Calculated properties

InAs(110) on top of Ca4Sb2O(001) was studied in r2SCAN+rVV10, where its work of separation equals 0.47 J/m^2, its shortest nearest-neighbor distance across the interface equals 2.83 angstrom and its interface dipole potential step ΔV equals 0.75 eV.
Within r2SCAN+rVV10, the rock salt-structured VN(001)/Ga(010) interface is found to have a work of separation of 1.29 J/m^2, an effective work of adhesion min(W_sep, 2γ_metal) of 1.29 J/m^2, a θc of 91 deg and an interface distance d_int of 2.39 angstrom.
rhombohedral InSe(0001) on top of SrGd2O4(001) was studied in r2SCAN+rVV10, where its work of separation equals 0.38 J/m^2, its shortest nearest-neighbor distance across the interface equals 2.99 angstrom and its interface dipole potential step ΔV equals 0.18 eV.
Within r2SCAN+rVV10, Zr2N2S(0001) on top of AgAlS2(110) is found to have a work of separation of 0.99 J/m^2, a shortest nearest-neighbor distance across the interface of 1.87 angstrom and an interface dipole potential step ΔV of -0.99 eV.
TiTc(100) on top of LaSn3(100) was studied in r2SCAN+rVV10, where its work of separation equals 3.74 J/m^2, its shortest nearest-neighbor distance across the interface equals 2.68 angstrom and its contact potential across the interface equals -0.10 eV.
Fd-3m HfMo2(100) on Fdd2 TiP2S6(100) was studied in r2SCAN+rVV10 (remark: this method failed a lab check: work of separation), where its work of separation equals 3.96 J/m^2.
Sr2Si(001) on top of K3P(0001) was studied in r2SCAN+rVV10, where its work of separation equals 0.53 J/m^2, its shortest nearest-neighbor distance across the interface equals 3.09 angstrom and its interface dipole potential step ΔV equals 1.11 eV.
HfSiO4(101) on top of CdZnTe2(100) [zincblende (110)] was studied in r2SCAN+rVV10, where its work of separation equals 0.52 J/m^2, its shortest nearest-neighbor distance across the interface equals 2.38 angstrom and its interface dipole potential step ΔV equals -0.74 eV.